Calculated properties

We ran r2SCAN on a disordered solid solution of SrₓBa₁₋ₓTiO₃ (x = 0.762) in No. 221 and found that its E_mix is 1.5 meV per atom, its regular-solution interaction parameter is 0.040 eV per shared site, its volumetric mass density is 5.32 g/cm³ and its (V − V_Vegard)/V_Vegard is 0.7 %. We ran r2SCAN on a disordered solid solution of GdₓY₁₋ₓNbO₄ (x = 0.5) in No. 15 and found that its E_mix is 0.7 meV per atom, its regular-solution interaction parameter is 0.017 eV per shared site, its volumetric mass density is 6.20 g/cm³ and its (V − V_Vegard)/V_Vegard is 0.0 %. We ran r2SCAN+rVV10 on a disordered solid solution of HgₓGe₁₋ₓTe (x = 0.867) in No. 216 (remark: The cell didn't keep the structure that is given, since its atoms lie 0.42 Å (rms) from their sites and it was strained by 5%, so its values are those of a distorted form) and found that its E_mix is -1.7 meV per atom, its regular-solution interaction parameter is -0.030 eV per shared site, its volumetric mass density is 7.63 g/cm³ and its (V − V_Vegard)/V_Vegard is -3.0 %. We ran r2SCAN+rVV10 on a disordered solid solution of PbTe₁₋ₓSeₓ (x = 0.371) in No. 225 and found that its E_mix is 13.7 meV per atom, its regular-solution interaction parameter is 0.117 eV per shared site, its volumetric mass density is 8.17 g/cm³ and its (V − V_Vegard)/V_Vegard is 0.1 %. We ran r2SCAN on a random alloy of BaZr0.5Nb0.5O3 in Pm-3m and found that its E_mix is 15.5 meV per atom, its regular-solution interaction parameter is 0.310 eV per shared site, its net spin moment ms is 0.04 μB/atom, its volumetric mass density is 6.43 g/cm³ and its (V − V_Vegard)/V_Vegard is 0.1 %. We ran r2SCAN on a random alloy of Co2Fe0.25Ti0.75Ga in Fm-3m and found that its E_mix is 24.9 meV per atom, its regular-solution interaction parameter is 0.532 eV per shared site, its net spin moment ms is 0.51 μB/atom, its volumetric mass density is 8.23 g/cm³ and its (V − V_Vegard)/V_Vegard is -0.9 %. When a disordered solid solution of NbₓMo₁₋ₓPt (x = 0.75) in No. 51 is calculated with r2SCAN, the E_mix is -12.2 meV per atom, the regular-solution interaction parameter is -0.131 eV per shared site, the net spin moment ms is 0.00 μB/atom, the volumetric mass density is 15.04 g/cm³ and the (V − V_Vegard)/V_Vegard is -0.4 %. We ran r2SCAN on a disordered solid solution of YₓCa₁₋ₓB₆ (x = 0.25) in No. 221 and found that its E_mix is -7.4 meV per atom, its regular-solution interaction parameter is -0.275 eV per shared site, its volumetric mass density is 2.78 g/cm³ and its (V − V_Vegard)/V_Vegard is -0.3 %. When a disordered solid solution of V₁.₅Ti₁.₅O₅ in No. 15 is calculated with r2SCAN+U, the E_mix is -47.3 meV per atom, the regular-solution interaction parameter is -0.505 eV per shared site, the net spin moment ms is 0.44 μB/atom, the volumetric mass density is 4.47 g/cm³ and the (V − V_Vegard)/V_Vegard is 0.0 %. When a disordered solid solution of HfₓZr₁₋ₓB₂ (x = 0.25) in No. 191 is calculated with r2SCAN, the E_mix is 0.8 meV per atom, the regular-solution interaction parameter is 0.014 eV per shared site, the volumetric mass density is 7.32 g/cm³ and the (V − V_Vegard)/V_Vegard is 0.0 %. We ran r2SCAN on a disordered solid solution of InₓBi₁₋ₓN (x = 0.633) in No. 186 (remark: The cell didn't keep the structure that is given, since its atoms moved up to 1.6 Å from their sites, so its values are those of a distorted form) and found that its E_mix is 58.2 meV per atom, its regular-solution interaction parameter is 0.501 eV per shared site, its volumetric mass density is 7.88 g/cm³ and its (V − V_Vegard)/V_Vegard is -0.4 %. When a disordered solid solution of LaVₓCr₁₋ₓO₃ (x = 0.5) in No. 14 is calculated with r2SCAN+U, the E_mix is 2.2 meV per atom, the regular-solution interaction parameter is 0.043 eV per shared site, the net spin moment ms is 0.00 μB/atom, the volumetric mass density is 6.61 g/cm³ and the (V − V_Vegard)/V_Vegard is 0.1 %.